Computed values

Task: estimate the DFT-LDA result for the Ni-Au compound NiAu3 (C2/m).
Answer: lattice constant a 4.854 Å, lattice constant b 2.817 Å, lattice constant c 8.977 Å, density 17.88 g/cm³, mean distance to the nearest neighbour 2.643 Å and mean distance from Au to its 12 nearest neighbours 2.800 Å

Q: What does GGA-PBEsol give for the (11-20) surface of CoZnOS (P3m1) (film thickness 5.2 Å)?
A: The work function is 4.9 eV.